| compound | symmetry | system | theory | volume [Å³ per atom] |
|---|---|---|---|---|
| Al3GaNi2As2 | R3m | nonmagnetic calculation | r²SCAN | 17.2 |
| Ta2Sn4Zr2O13 | P1 | - | r²SCAN | 14.8 |
| Bi2Zr5As | Pnma | nonmagnetic calculation | r²SCAN+rVV10 | 22.2 |
| NbN2 | C2/m | - | r²SCAN | 15.4 |
| chalcopyrite InLiSe2 | I-42d | - | r²SCAN+rVV10 | 25.8 |
| AuSbO4 | C2/c | - | r²SCAN | 13.1 |
| Mn2Zn9Cd4Ge3S18 | P3m1 | - | r²SCAN | 21.2 |
| Ti6W7S26 | Cm | no spin | r²SCAN+rVV10 | 18.7 |
| AlCo4Fe4MnTi3Si3 | P4/mmm | - | r²SCAN | 11.4 |
| RhLiK2H6 | Fm-3m | - | r²SCAN | 11.9 |
| WHfPa | P3m1 | - | r²SCAN | 20.2 |
| Y2Fe2C2H | Pmmm | - | r²SCAN | 13.5 |
| TiIn2CaO6 | P2_1 | - | r²SCAN | 11.8 |
| RhMn2O6 | P4_2/mnm | - | r²SCAN | 9.6 |
| HfZn2GeO6 | R3 | - | r²SCAN+rVV10 | 10.4 |
| Cu2Ru5Hf | I4/mmm | - | r²SCAN | 14.0 |
| Fe2CoSi | Cmcm | - | GGA-PBEsol | 10.6 |
| MoBi2O5 | P2_1/c | - | r²SCAN+rVV10 | 14.7 |
| Hf3O7 | P2_1/c | - | r²SCAN+rVV10 | 10.5 |
| Bi2Ba3Se6 | C2/m | nonmagnetic calculation | r²SCAN | 34.5 |
| Nb2Fe2Y2CaSr2As2N6S | I4/mmm | - | r²SCAN | 16.7 |
| Ho4TcGe | P21/m | no spin | r²SCAN | 24.4 |
| Co12Rh3Pt | Imm2 | - | revTPSS | 11.5 |
| FeSi3P5 | P1 | - | r²SCAN+rVV10 | 15.7 |
| Co2Mn3Ge5 | C2/m | - | r²SCAN | 14.4 |
| NiAuO5N | C2 | - | r²SCAN+rVV10 | 12.3 |
| Cs2Hg2S3 | Amm2 | - | r²SCAN | 40.0 |
| Sn5Fe3La2 | Pmmm | - | r²SCAN | 23.7 |
| Ru2CaSe5 | Pca2_1 | - | r²SCAN | 20.5 |
| SnZr2S6 | P-3m1 | - | r²SCAN+rVV10 | 22.9 |
| RuMg2O4 | P4_122 | - | r²SCAN | 10.8 |
| BiCl | P-3m1 | - | optB86b-vdW | 40.2 |